Relaxed structures from a DFT study of Al on Si's site next to C on Si's site in SiC (P63mc)

They can include metastable forms and reference structures, such as a clean host or a free molecule. Learned potentials proposed many of the starting structures, and made any amorphous part.

A periodic cell (AlC201Si198, net moment 1 μB), relaxed in HSE06:
400
Lattice="15.3638 0 0 -7.6819 13.3055 0 0 0 20.1123" pbc="T T T"
Si 9.217 0 -0.001
Si 10.755 2.661 -0.001
Si -3.073 5.322 -0.002
Si 0 5.321 -0.001
Si 3.072 5.321 0
Si 6.144 5.321 -0.001
Si 9.218 5.322 -0.001
Si -1.537 7.984 -0.001
Si 1.535 7.983 0
Si 4.608 7.983 0
Si 7.681 7.984 -0.002
Si -0.002 10.645 -0.001
Si 3.072 10.644 -0.001
Si 6.145 10.645 -0.001
C -0.001 0 1.883
C 3.072 -0.001 1.884
C 6.144 0 1.884
C 9.217 -0.001 1.886
C 12.292 -0.001 1.885
C -1.536 2.66 1.885
C 1.535 2.66 1.885
C 4.608 2.659 1.885
C 7.68 2.66 1.885
C 10.755 2.661 1.885
C -3.073 5.322 1.885
C 0 5.321 1.887
C 3.072 5.319 1.889
C 6.144 5.321 1.887
C 9.218 5.322 1.885
C -4.61 7.983 1.884
C -1.537 7.983 1.886
C 1.536 7.982 1.886
C 4.608 7.982 1.887
C 7.681 7.983 1.886
C -3.074 10.644 1.883
C -0.002 10.644 1.888
C 3.072 10.643 1.885
C 6.146 10.644 1.887
C 9.217 10.643 1.882
Si 0 1.772 2.515
Si 3.072 1.774 2.512
Si 6.144 1.772 2.515
Si 9.218 1.774 2.513
Si 12.291 1.773 2.514
Si -1.537 4.434 2.514
Si 1.535 4.432 2.517
Si 4.609 4.431 2.518
Si 7.681 4.435 2.513
Si 10.754 4.435 2.513
Si -3.074 7.096 2.514
Si -0.001 7.095 2.515
Si 3.072 7.094 2.516
Si 6.145 7.095 2.516
Si 9.218 7.096 2.513
Si -4.611 9.757 2.513
Si -1.539 9.757 2.516
Si 1.536 9.756 2.514
Si 4.609 9.756 2.515
Si 7.682 9.757 2.516
Si -6.148 12.416 2.509
Si -3.072 12.417 2.512
Si -0.003 12.419 2.517
Si 3.073 12.418 2.513
Si 6.146 12.418 2.516
C 0.001 1.771 4.409
C 3.072 1.771 4.404
C 6.145 1.771 4.41
C 9.218 1.774 4.404
C 12.291 1.773 4.406
C -1.537 4.434 4.406
C 1.536 4.429 4.413
C 4.609 4.427 4.415
C 7.682 4.435 4.404
C 10.754 4.435 4.405
C -3.074 7.096 4.406
C -0.002 7.094 4.409
C 3.072 7.092 4.408
C 6.145 7.093 4.409
C 9.217 7.096 4.405
C -4.613 9.757 4.405
C -1.542 9.758 4.41
C 1.536 9.755 4.405
C 4.61 9.755 4.407
C 7.684 9.757 4.411
C -6.15 12.415 4.4
C -3.073 12.417 4.404
C -0.004 12.42 4.412
C 3.074 12.417 4.405
C 6.148 12.419 4.41
Si 0.004 -0.001 5.034
Si 6.139 0 5.04
Si 9.22 -0.001 5.026
Si 12.292 -0.001 5.028
Si 4.608 2.65 5.034
Si -1.537 2.66 5.027
Si 1.537 2.653 5.036
Si 7.683 2.663 5.025
Si 10.754 2.661 5.027
Si -3.074 5.322 5.027
Si -0.001 5.319 5.03
Si 3.072 5.317 5.03
Si 6.146 5.318 5.031
Si 9.218 5.322 5.026
Si -1.54 7.984 5.03
Si 1.536 7.981 5.028
Si 4.609 7.981 5.029
Si 7.682 7.982 5.03
Si 10.753 7.983 5.027
Si -6.143 10.646 5.035
Si -3.082 10.646 5.033
Si -0.001 10.643 5.026
Si 3.072 10.643 5.027
Si 6.146 10.643 5.029
Si -4.613 13.3 5.007
C 0.011 0 6.928
C 6.135 0 6.943
C 9.221 -0.001 6.907
C 12.296 0 6.915
C 1.54 2.645 6.931
C 4.604 2.642 6.935
C -1.535 2.659 6.913
C 7.682 2.666 6.905
C 10.755 2.661 6.913
C -3.073 5.322 6.913
C 0 5.317 6.918
C 3.073 5.316 6.917
C 6.144 5.313 6.919
C 9.219 5.323 6.912
C -1.541 7.985 6.917
C 1.536 7.98 6.914
C 4.609 7.98 6.915
C 7.683 7.983 6.917
C 10.752 7.984 6.911
C 0.002 10.641 6.907
C 3.073 10.643 6.913
C 6.146 10.643 6.915
C -6.141 10.651 6.929
C -3.091 10.65 6.921
C -4.622 13.295 6.878
Si 7.692 0.898 7.546
Si 10.758 0.887 7.542
Si 13.836 0.886 7.543
Si 0.003 3.539 7.544
Si 3.071 3.542 7.549
Si 6.144 3.534 7.546
Si 12.293 3.548 7.542
Si 9.219 3.551 7.543
Si -1.538 6.209 7.543
Si 1.536 6.206 7.543
Si 4.61 6.205 7.544
Si 7.683 6.206 7.544
Si 10.754 6.211 7.542
Si -3.082 8.877 7.545
Si -0.001 8.87 7.542
Si 3.072 8.869 7.543
Si 6.145 8.869 7.543
Si 9.221 8.875 7.544
Si -1.541 11.512 7.547
Si 1.534 11.533 7.54
Si 4.609 11.531 7.543
Si 7.68 11.529 7.549
Si 1.565 0.863 7.568
Si 4.558 0.851 7.553
Si -4.614 11.565 7.57
C 7.743 0.939 9.399
C 10.779 0.889 9.434
C 13.869 0.886 9.433
C 0.021 3.519 9.435
C 6.129 3.509 9.438
C 12.3 3.549 9.434
C 3.07 3.55 9.44
C 9.227 3.566 9.435
C -1.534 6.21 9.435
C 1.539 6.203 9.434
C 4.611 6.206 9.436
C 7.682 6.209 9.436
C 10.757 6.217 9.434
C -3.1 8.894 9.435
C 0.004 8.863 9.433
C 3.074 8.87 9.434
C 6.146 8.87 9.435
C 9.232 8.902 9.435
C -1.548 11.456 9.398
C 1.535 11.535 9.432
C 4.611 11.531 9.434
C 7.675 11.527 9.438
C 1.692 0.789 9.498
C 4.269 0.83 9.471
C -4.618 11.738 9.501
Si 9.225 0.011 10.048
Si 1.567 2.623 10.067
Si 4.58 2.638 10.093
Si -1.528 2.657 10.057
Si 7.7 2.661 10.054
Si 10.76 2.665 10.054
Si -3.072 5.325 10.055
Si 0.007 5.312 10.056
Si 3.078 5.327 10.063
Si 6.141 5.309 10.058
Si 9.224 5.33 10.057
Si -4.612 7.991 10.057
Si -1.545 7.997 10.053
Si 1.539 7.981 10.057
Si 4.611 7.983 10.056
Si 7.687 7.995 10.055
Si -0.004 10.643 10.052
Si 3.07 10.647 10.054
Si 6.143 10.642 10.058
Si -6.134 10.693 10.063
Si -3.086 10.689 10.058
Si -7.641 13.286 10.066
C -4.624 13.297 10.067
Al -1.5 13.285 10.066
Si 4.631 13.304 10.056
C 3.066 0.001 11.728
C 9.216 0.004 11.939
C 12.294 0.001 11.941
C 15.361 -0.001 11.94
C -1.535 2.662 11.941
C 1.536 2.662 11.941
C 7.684 2.665 11.943
C 10.756 2.663 11.941
C -3.072 5.324 11.941
C 0.001 5.321 11.94
C 3.073 5.324 11.944
C 6.145 5.32 11.942
C 9.219 5.326 11.943
C -4.611 7.986 11.942
C -1.539 7.988 11.939
C 1.535 7.985 11.941
C 4.608 7.984 11.942
C 7.683 7.986 11.94
C -3.075 10.649 11.938
C 3.071 10.646 11.94
C 6.143 10.644 11.941
C 9.216 10.645 11.94
C -0.003 10.651 11.939
C 6.134 0.016 12.015
C 4.61 2.665 11.955
Si 3.071 1.754 12.522
Si -6.13 12.428 12.519
Si -3.085 12.433 12.525
Si -0.001 1.774 12.567
Si 6.151 1.774 12.585
Si 9.218 1.776 12.57
Si 12.291 1.775 12.569
Si -1.537 4.436 12.569
Si 1.537 4.436 12.57
Si 4.608 4.439 12.576
Si 7.685 4.435 12.571
Si 10.755 4.437 12.57
Si -3.074 7.099 12.569
Si -0.003 7.099 12.567
Si 3.072 7.1 12.573
Si 6.146 7.097 12.568
Si 9.219 7.099 12.571
Si -4.608 9.761 12.565
Si -1.539 9.764 12.566
Si 1.532 9.762 12.569
Si 4.607 9.758 12.57
Si 7.681 9.76 12.568
Si -0.008 12.426 12.574
Si 3.07 12.422 12.567
Si 6.145 12.417 12.57
C 3.073 1.757 14.43
C -6.133 12.428 14.427
C -3.096 12.424 14.437
C -0.002 1.775 14.456
C 6.147 1.787 14.473
C 9.218 1.776 14.463
C 12.291 1.775 14.461
C -1.537 4.436 14.461
C 1.537 4.434 14.46
C 4.607 4.437 14.464
C 7.682 4.438 14.463
C 10.755 4.437 14.462
C -3.073 7.098 14.461
C -0.002 7.097 14.459
C 3.071 7.098 14.463
C 6.145 7.097 14.461
C 9.217 7.098 14.462
C -4.611 9.756 14.456
C -1.539 9.762 14.459
C 1.535 9.759 14.461
C 4.608 9.758 14.462
C 7.681 9.76 14.459
C 0.002 12.418 14.468
C 3.073 12.42 14.46
C 6.147 12.419 14.46
Si 0.005 0 15.068
Si 3.07 -0.001 15.077
Si 6.137 0.003 15.065
Si 9.218 0.001 15.084
Si 12.291 0.001 15.081
Si -1.537 2.662 15.081
Si 1.539 2.656 15.069
Si 4.606 2.659 15.075
Si 7.683 2.665 15.088
Si 10.754 2.662 15.083
Si -3.073 5.324 15.082
Si 0 5.323 15.081
Si 3.071 5.323 15.084
Si 6.145 5.323 15.084
Si 9.218 5.324 15.084
Si -4.61 7.985 15.081
Si -1.538 7.987 15.081
Si 1.534 7.985 15.082
Si 4.608 7.984 15.083
Si 7.682 7.985 15.082
Si -0.002 10.646 15.083
Si 3.071 10.646 15.082
Si 6.145 10.645 15.082
Si -6.143 10.651 15.067
Si -3.079 10.651 15.071
C 0.003 -0.001 16.959
C 3.07 0.001 16.964
C 6.141 -0.001 16.959
C 9.218 0.001 16.97
C 12.291 0 16.968
C -1.536 2.661 16.967
C 1.538 2.66 16.959
C 4.603 2.661 16.964
C 7.682 2.663 16.972
C 10.755 2.662 16.97
C -3.073 5.323 16.969
C 0 5.323 16.968
C 3.071 5.323 16.97
C 6.144 5.323 16.97
C 9.218 5.323 16.97
C -4.61 7.985 16.967
C -1.537 7.984 16.968
C 1.535 7.984 16.969
C 4.608 7.984 16.97
C 7.681 7.984 16.968
C -6.146 10.649 16.958
C -3.074 10.648 16.961
C -0.001 10.644 16.97
C 3.071 10.645 16.969
C 6.144 10.645 16.968
Si 1.536 0.887 17.593
Si 4.607 0.887 17.593
Si 7.679 0.886 17.594
Si 10.754 0.888 17.598
Si 13.829 0.886 17.592
Si 0.001 3.548 17.593
Si 3.071 3.548 17.596
Si 6.143 3.547 17.595
Si 9.218 3.549 17.6
Si 12.291 3.549 17.597
Si -1.537 6.21 17.597
Si 1.535 6.21 17.598
Si 4.608 6.21 17.599
Si 7.681 6.21 17.598
Si 10.754 6.211 17.597
Si -3.073 8.873 17.594
Si -0.001 8.871 17.598
Si 3.072 8.871 17.598
Si 6.145 8.871 17.598
Si 9.217 8.873 17.592
Si -4.61 11.533 17.592
Si -1.539 11.533 17.593
Si 1.535 11.532 17.598
Si 4.608 11.532 17.597
Si 7.682 11.532 17.592
C 1.535 0.887 19.486
C 4.608 0.887 19.487
C 7.68 0.886 19.487
C 10.754 0.887 19.491
C 13.828 0.886 19.486
C 0 3.548 19.487
C 3.071 3.548 19.489
C 6.143 3.548 19.488
C 9.218 3.548 19.491
C 12.291 3.548 19.489
C -1.536 6.209 19.49
C 1.536 6.209 19.491
C 4.608 6.209 19.491
C 7.681 6.209 19.491
C 10.754 6.21 19.489
C -3.073 8.871 19.487
C -0.001 8.87 19.491
C 3.072 8.87 19.49
C 6.144 8.87 19.49
C 9.217 8.871 19.486
C -4.61 11.531 19.486
C -1.538 11.532 19.487
C 1.535 11.531 19.491
C 4.609 11.531 19.49
C 7.681 11.532 19.486
Si -0.001 0 20.108
Si 3.072 0 20.108
Si 6.144 0 20.109
Si 12.291 0 20.11
Si -1.536 2.66 20.109
Si 1.535 2.66 20.11
Si 4.608 2.66 20.11
Si 7.68 2.66 20.11
Si -4.61 7.984 20.109
Si -6.147 10.644 20.108
Si -3.074 10.645 20.109

A periodic cell (AlC201Si198, charge -1), relaxed in HSE06:
400
Lattice="15.3638 0 0 -7.6819 13.3055 0 0 0 20.1123" pbc="T T T"
Si 9.217 0 0
Si 12.292 0 -0.001
Si 1.536 2.661 -0.002
Si 10.755 2.661 0
Si -3.073 5.323 -0.001
Si 0 5.322 -0.001
Si 3.072 5.321 0
Si 6.144 5.321 -0.001
Si 9.218 5.322 -0.001
Si -1.537 7.984 0
Si 1.536 7.983 0
Si 4.609 7.983 0
Si 7.682 7.984 -0.002
Si -0.002 10.645 0
Si 3.072 10.644 0
Si 6.146 10.645 -0.001
C 0 0 1.884
C 3.072 0 1.884
C 6.144 0 1.884
C 9.217 0 1.886
C 12.292 0 1.886
C -1.536 2.661 1.885
C 1.535 2.661 1.885
C 4.609 2.66 1.884
C 7.68 2.66 1.885
C 10.755 2.661 1.885
C -3.073 5.322 1.885
C 0 5.321 1.887
C 3.072 5.32 1.888
C 6.144 5.322 1.885
C 9.218 5.323 1.884
C -4.61 7.984 1.884
C -1.537 7.984 1.887
C 1.536 7.983 1.886
C 4.609 7.983 1.886
C 7.682 7.984 1.886
C -6.146 10.644 1.883
C -3.074 10.645 1.884
C -0.002 10.645 1.888
C 3.073 10.644 1.885
C 6.146 10.645 1.887
Si 0.001 1.773 2.517
Si 3.072 1.775 2.515
Si 6.144 1.772 2.519
Si 9.217 1.774 2.516
Si 12.291 1.774 2.516
Si -1.537 4.435 2.516
Si 1.536 4.433 2.519
Si 4.609 4.432 2.519
Si 7.681 4.435 2.515
Si 10.754 4.435 2.515
Si -3.074 7.097 2.516
Si -0.001 7.096 2.517
Si 3.072 7.095 2.517
Si 6.146 7.095 2.516
Si 9.218 7.097 2.515
Si -4.61 9.759 2.516
Si -1.539 9.759 2.519
Si 1.536 9.758 2.516
Si 4.609 9.757 2.516
Si 7.683 9.758 2.518
Si -6.147 12.418 2.513
Si -3.072 12.419 2.517
Si -0.004 12.42 2.521
Si 3.073 12.419 2.515
Si 6.147 12.419 2.518
C 0.001 1.773 4.41
C 3.072 1.774 4.404
C 6.143 1.773 4.41
C 9.218 1.774 4.405
C 12.291 1.774 4.407
C -1.537 4.435 4.407
C 1.535 4.43 4.413
C 4.609 4.43 4.411
C 7.682 4.436 4.404
C 10.754 4.435 4.406
C -3.074 7.097 4.407
C -0.002 7.096 4.409
C 3.072 7.094 4.408
C 6.146 7.095 4.408
C 9.218 7.097 4.405
C -4.611 9.759 4.407
C -1.541 9.76 4.411
C 1.536 9.757 4.405
C 4.61 9.757 4.407
C 7.685 9.759 4.412
C -6.148 12.417 4.402
C -3.073 12.419 4.406
C -0.006 12.422 4.413
C 3.074 12.418 4.405
C 6.149 12.42 4.411
Si 0.006 0.001 5.039
Si 3.071 -0.001 5.02
Si 9.217 0 5.031
Si 12.292 0 5.031
Si -1.537 2.66 5.03
Si 1.538 2.653 5.041
Si 4.607 2.653 5.042
Si 7.68 2.662 5.03
Si 10.753 2.66 5.03
Si -3.074 5.323 5.03
Si -0.001 5.321 5.033
Si 3.073 5.319 5.033
Si 6.145 5.319 5.032
Si 9.217 5.322 5.029
Si -4.61 7.985 5.03
Si -1.539 7.986 5.034
Si 1.536 7.983 5.03
Si 4.609 7.982 5.03
Si 7.683 7.983 5.032
Si -6.141 10.649 5.039
Si -3.08 10.65 5.04
Si -0.001 10.646 5.032
Si 3.072 10.644 5.03
Si 6.147 10.645 5.032
Si 6.138 0.003 5.054
C 0.012 0.002 6.93
C 6.13 0.004 6.944
C 9.22 -0.001 6.908
C 12.296 0.001 6.916
C 1.54 2.647 6.933
C 4.603 2.648 6.928
C -1.536 2.66 6.914
C 7.681 2.664 6.905
C 10.754 2.661 6.914
C -3.074 5.323 6.914
C -0.001 5.318 6.919
C 3.072 5.32 6.916
C 6.145 5.317 6.918
C 9.218 5.323 6.912
C -4.611 7.985 6.912
C -1.541 7.987 6.919
C 1.536 7.982 6.914
C 4.61 7.982 6.915
C 7.685 7.985 6.918
C 0.003 10.643 6.908
C 3.074 10.644 6.914
C 6.147 10.644 6.916
C -6.138 10.654 6.93
C -3.088 10.654 6.924
C -4.617 13.303 6.884
Si 10.755 0.885 7.547
Si 13.837 0.886 7.546
Si 0.004 3.539 7.547
Si 6.14 3.533 7.547
Si 9.214 3.548 7.546
Si 12.291 3.547 7.544
Si -1.538 6.211 7.545
Si 1.537 6.208 7.545
Si 4.609 6.206 7.545
Si 7.681 6.207 7.545
Si 10.753 6.212 7.543
Si -3.081 8.882 7.549
Si 0 8.873 7.547
Si 3.072 8.87 7.544
Si 6.146 8.87 7.544
Si 9.223 8.879 7.546
Si 1.533 11.533 7.544
Si 4.61 11.531 7.544
Si 1.57 0.864 7.579
Si 4.557 0.867 7.597
Si 7.684 0.892 7.557
Si 3.074 3.546 7.555
Si -1.537 11.522 7.561
Si 7.683 11.532 7.551
Si -4.609 11.575 7.577
C 7.736 0.927 9.406
C 10.776 0.885 9.436
C 13.865 0.885 9.435
C 0.017 3.519 9.436
C 6.122 3.507 9.435
C 12.296 3.548 9.435
C 3.064 3.564 9.442
C 9.222 3.563 9.436
C -1.537 6.21 9.436
C 1.537 6.207 9.435
C 4.609 6.206 9.435
C 7.679 6.208 9.436
C 10.754 6.216 9.435
C -3.1 8.894 9.437
C 0.01 8.858 9.436
C 3.075 8.869 9.435
C 6.146 8.87 9.435
C 9.232 8.903 9.436
C -1.53 11.445 9.407
C 1.537 11.531 9.433
C 4.612 11.531 9.435
C 7.676 11.528 9.439
C 1.69 0.782 9.507
C 4.344 0.816 9.482
C -4.615 11.743 9.502
C 3.052 0.017 10.048
Si 9.21 0.011 10.046
Si 7.686 2.648 10.048
Si -0.01 10.641 10.048
Al -1.586 13.304 10.046
Si 12.31 0 10.054
Si 1.57 2.622 10.06
Si 4.556 2.602 10.056
Si -1.529 2.657 10.055
Si 10.754 2.661 10.053
Si -3.073 5.324 10.054
Si 0.006 5.312 10.054
Si 3.07 5.323 10.058
Si 6.136 5.299 10.053
Si 9.22 5.326 10.055
Si -4.611 7.992 10.056
Si -1.544 8 10.052
Si 1.536 7.979 10.055
Si 4.61 7.98 10.055
Si 7.688 7.994 10.054
Si 3.069 10.648 10.054
Si 6.145 10.643 10.057
Si -6.126 10.699 10.06
Si -3.078 10.699 10.053
Si -7.637 13.294 10.063
C 3.067 0.003 11.724
C 9.218 0 11.941
C 12.295 0 11.941
C -1.537 2.661 11.941
C 1.535 2.662 11.94
C 4.608 2.661 11.941
C 7.682 2.662 11.941
C 10.755 2.662 11.942
C -3.074 5.324 11.941
C 0 5.321 11.94
C 3.072 5.324 11.943
C 6.144 5.318 11.94
C 9.218 5.325 11.943
C -4.611 7.985 11.942
C -1.539 7.987 11.94
C 1.537 7.983 11.943
C 4.609 7.983 11.942
C 7.683 7.985 11.94
C -6.147 10.645 11.94
C -3.073 10.648 11.938
C 0.001 10.646 11.941
C 3.073 10.644 11.941
C 6.144 10.643 11.942
C 7.679 13.304 11.942
C 6.149 0.004 12.024
Si 3.075 1.752 12.514
Si -6.125 12.432 12.514
Si -3.079 12.439 12.516
Si 0.001 1.773 12.564
Si 6.145 1.763 12.571
Si 9.214 1.772 12.566
Si 12.29 1.774 12.567
Si -1.537 4.435 12.567
Si 1.538 4.434 12.566
Si 4.607 4.428 12.565
Si 7.682 4.43 12.566
Si 10.753 4.435 12.568
Si -3.073 7.1 12.567
Si -0.002 7.099 12.565
Si 3.072 7.096 12.57
Si 6.146 7.093 12.565
Si 9.219 7.098 12.569
Si -4.605 9.764 12.562
Si -1.537 9.767 12.563
Si 1.532 9.761 12.567
Si 4.608 9.757 12.568
Si 7.683 9.76 12.566
Si -0.012 12.425 12.573
Si 3.069 12.421 12.564
Si 6.147 12.417 12.568
C 3.072 1.757 14.428
C -6.133 12.427 14.427
C -3.097 12.423 14.437
C -0.002 1.775 14.456
C 6.147 1.786 14.469
C 9.218 1.774 14.463
C 12.291 1.774 14.461
C -1.537 4.436 14.461
C 1.537 4.434 14.459
C 4.607 4.435 14.46
C 7.682 4.437 14.462
C 10.754 4.436 14.462
C -3.073 7.097 14.461
C -0.001 7.097 14.46
C 3.072 7.096 14.463
C 6.146 7.096 14.46
C 9.218 7.097 14.462
C -4.61 9.756 14.455
C -1.538 9.761 14.46
C 1.537 9.757 14.462
C 4.609 9.757 14.462
C 7.682 9.759 14.459
C 0.007 12.414 14.472
C 3.074 12.419 14.461
C 6.147 12.418 14.461
Si 0.007 0 15.066
Si 3.072 -0.001 15.074
Si 6.138 0.001 15.058
Si 12.291 -0.001 15.08
Si -1.537 2.661 15.079
Si 1.541 2.654 15.066
Si 4.606 2.656 15.069
Si 7.68 2.662 15.083
Si 10.753 2.66 15.081
Si -3.073 5.323 15.081
Si 0 5.322 15.079
Si 3.073 5.321 15.08
Si 6.144 5.321 15.079
Si 9.217 5.323 15.081
Si -4.61 7.985 15.079
Si -1.537 7.988 15.079
Si 1.536 7.984 15.081
Si 4.609 7.983 15.081
Si 7.682 7.985 15.08
Si 0 10.646 15.083
Si 3.072 10.645 15.081
Si 6.146 10.645 15.08
Si -6.142 10.651 15.065
Si -3.078 10.653 15.068
Si 1.535 13.304 15.083
C 0.003 -0.001 16.959
C 3.07 0.001 16.964
C 9.22 0.001 16.972
C 12.291 0 16.968
C -1.536 2.661 16.967
C 1.538 2.659 16.959
C 4.603 2.66 16.962
C 7.682 2.662 16.971
C 10.755 2.661 16.97
C -3.073 5.323 16.969
C 0 5.322 16.968
C 3.072 5.322 16.968
C 6.144 5.322 16.968
C 9.218 5.323 16.969
C -4.609 7.985 16.967
C -1.537 7.984 16.968
C 1.536 7.983 16.97
C 4.609 7.983 16.969
C 7.681 7.984 16.968
C -6.146 10.649 16.958
C -3.074 10.647 16.961
C 0 10.643 16.972
C 3.072 10.645 16.97
C 6.145 10.644 16.968
C -1.541 13.304 16.958
Si 1.537 0.887 17.592
Si 4.608 0.886 17.591
Si 7.678 0.885 17.592
Si 10.754 0.887 17.598
Si 13.829 0.886 17.592
Si 0.002 3.547 17.592
Si 3.072 3.547 17.594
Si 6.143 3.546 17.593
Si 9.218 3.548 17.598
Si 12.291 3.548 17.596
Si -1.536 6.21 17.596
Si 1.536 6.209 17.597
Si 4.608 6.209 17.597
Si 7.681 6.209 17.596
Si 10.754 6.21 17.596
Si -3.073 8.874 17.593
Si -0.001 8.871 17.599
Si 3.072 8.87 17.597
Si 6.145 8.871 17.597
Si 9.218 8.873 17.591
Si -4.609 11.533 17.591
Si -1.538 11.533 17.592
Si 1.535 11.532 17.598
Si 4.609 11.532 17.597
Si 7.683 11.532 17.592
C 1.536 0.887 19.487
C 4.608 0.887 19.486
C 7.68 0.886 19.487
C 10.755 0.887 19.491
C 13.828 0.887 19.486
C 0.001 3.548 19.487
C 3.071 3.548 19.488
C 6.143 3.548 19.487
C 9.218 3.548 19.491
C 12.291 3.548 19.49
C -1.536 6.21 19.49
C 1.536 6.209 19.49
C 4.608 6.209 19.49
C 7.681 6.21 19.49
C 10.754 6.21 19.489
C -3.073 8.871 19.487
C 0 8.87 19.492
C 3.072 8.87 19.49
C 6.145 8.871 19.49
C 9.218 8.872 19.486
C -4.61 11.532 19.486
C -1.537 11.532 19.488
C 1.536 11.531 19.491
C 4.609 11.531 19.49
C 7.682 11.532 19.486
Si 0 0 20.109
Si 3.072 0 20.109
Si 6.144 0 20.11
Si -1.536 2.661 20.11
Si 4.608 2.66 20.11
Si 7.68 2.66 20.11
Si -4.609 7.985 20.11
Si -6.146 10.645 20.109
Si -3.073 10.645 20.11
